DFT results

Formula, System, Method, Remark, NQCC C_Q for Ga-71 [MHz]
amorphous InGaZnO4, "Ga atom (bonded to 4 O; 3.73 Å from the defect) at an O vacancy (charge 0; the missing O was bonded to 3 In and 1 Zn; nearest metals In at 1.7 Å, Zn at 1.7 Å, In at 2.3 Å, In at 2.6 Å and Ga at 3.6 Å)", LAK on r²SCAN geometries, such values missed their lab check; a learned potential made the glass, 11.0